[r2SCAN+U] NiHgLi2F6 (P2_1/c): abs(m_spin) on Ni (SOC) = 1.74 Bohr magnetons
[DFT-r2SCAN] CuPd6Mg3 (P2_1/m): Pd 4d partial density of states at the Fermi level per eV per Pd atom = 0.17, Cu 3d partial density of states at the Fermi level per eV per Cu atom = 0.13
[r2SCAN+rVV10] TcHICl6 (P1): magnitude of CQ(H) = 0.072 MHz, highest H NQR frequency = 0.057 MHz, principal component of the electric field gradient at the iodine site = 189 ×10²¹ V/m², asymmetry parameter of the electric field gradient at I = 0.01, magnitude of CQ(I) = 3142 MHz, highest I NQR frequency = 943 MHz
[r2SCAN+rVV10] VBa5N5 (C2/m): electron spin polarisation at εF = -90 %
[DFT-r2SCAN] Hf3Pt2Al4 (C2/m): ⟨ε2^inter⟩ (800–2500 nm) = 34
[DFT-r2SCAN] Cu6LaGe2 (P4/mmm): Re εr at 633 nm wavelength = -7.3, optical dielectric constant (imaginary part, 633 nm) = 18
[DFT-HSE06] Cu3Li2KAs2 (R-3m): calculated band-gap energy = 0.8 eV
[DFT-r2SCAN] Ba2RhAuGe (P4/nmm): average volume per atom = 31 Å³/atom